First-principles data

| Crystal | Space group | Method | Remark | Formation energy [eV/atom] |
|---|---|---|---|---|
| CrPt6Tl | No. 123 | revTPSS | - | -0.15 |
| CsRbPdH4 | I-4m2 | r²SCAN | - | -0.34 |
| CoNi3 | No. 59 | OFR2 | doubtful: it includes the strain energy of another functional's geometry | 0.01 |
| LaLuAl2O6 | No. 155 | GGA-PBEsol | - | -3.39 |
| ZrMnPt2 | Pmmm | MS-B86bl | not the ground state | -0.81 |
| Sn2STe | Amm2 | SCAN+rVV10 | - | -0.28 |
| MoGa6 | No. 225 | r²SCAN | - | 0.09 |
| In7GaP5Sb3 | No. 160 | GGA-PBEsol | - | -0.13 |